We ran PBEsol on hafnium titanium vanadium nitride (HfTi$_{4}$VN$_{6}$) (P3m1) and found that its density of states within about 0.4 eV of the Fermi energy is 0.473 states/eV per atom, its G$_{H}$ is 190.3 GPa, its polycrystalline Young's modulus (Hill) is 470.9 GPa, its single-crystal elastic constant C11 is 533.0 GPa, its single-crystal elastic constant C12 is 161.0 GPa and its single-crystal elastic constant C13 is 198.3 GPa.